Simulation summary

formula & symmetry & theory & remark & magnetization M [μB per atom] \\
\hline
B2 La1 Rh2 & #139 & r2SCAN & - & 0.00 \\
MgTa2O3N2 & C2/m & r2SCAN & - & 0.00 \\
Ba1 Na2 Pb1 & #59 & r2SCAN+rVV10 & - & 0.00 \\
SrPd3Zn2 & P-3m1 & r2SCAN & - & 0.00 \\
Nb3AsI6 & P-6 & r2SCAN+rVV10 & - & 0.00 \\
Cs2TlBiF6 & I4/m & r2SCAN & - & 0.00 \\
B2 Ir5 Sc2 Si1 & #127 & r2SCAN & - & 0.00 \\
Th1 Y3 Zn4 & #229 & r2SCAN & - & 0.00 \\
B4 Hf1 Ti2 Zn1 & #47 & r2SCAN & - & 0.00 \\
Al1 Ba1 Ge1 & #187 & r2SCAN & - & 0.00 \\
CsCl-type LuCu & - & r2SCAN & - & 0.00 \\
TiIrGa & Pnma & PBE & - & 0.00 \\
Li1 Mg1 Os2 Si2 & #99 & r2SCAN & - & 0.00 \\
K2 Si1 Te3 & #2 & r2SCAN & - & 0.00 \\
B2 In1 O6 Tl1 & #148 & r2SCAN & - & 0.00 \\
Ag2 Ca1 Po4 Sn1 & #121 & r2SCAN+rVV10 & - & 0.00 \\
H2 O3 V1 & #46 & r2SCAN+D4 & - & 0.00 \\
Ba1 Pd2 Sn2 & #129 & PBEsol & - & 0.00 \\
F1 Li1 O3 W1 & #12 & r2SCAN+rVV10 & - & 0.00 \\
Lu1 Pd2 Zn3 & #191 & PBE & - & 0.00 \\
Fe1 Ni1 Ti2 & #225 & PBE & - & 0.00 \\
As1 Cs1 Zn1 & #63 & r2SCAN+rVV10 & - & 0.00 \\
Ir1 Li1 Ru2 & #156 & r2SCAN & - & 0.00 \\
Ho1 Pd2 Tl1 & #225 & r2SCAN & 4f moments left out & 0.00 \\
H1 O2 Sc1 & #160 & r2SCAN+rVV10 & - & 0.00 \\
Ac1 Bi1 Te1 Th1 & #123 & PBEsol & - & 0.00 \\
rutile-type SiO$_2$ & - & r2SCAN+D4 & - & 0.00 \\
Au1 C4 N4 Tl1 & #88 & r2SCAN & - & 0.00 \\
Cl5 In1 Sn2 & #14 & r2SCAN+rVV10 & - & 0.00 \\
Al1 B1 Mn1 & #63 & PBE & - & 0.00 \\
Cs2 Hg1 S2 & #139 & r2SCAN+rVV10 & - & 0.00 \\
Cl2 I1 P1 Zn3 & #6 & r2SCAN+rVV10 & - & 0.00 \\